First-principles data

Within r2SCAN, Ce2MnN3 (Immm) is found to have a computed bandgap of 0.00 eV.
tristrontium aluminate (I4/mmm) was studied in HSE06, where its computed bandgap equals 3.64 eV. When Sr3Al2O6 (Pa-3) is measured, the band gap is 6.3 eV.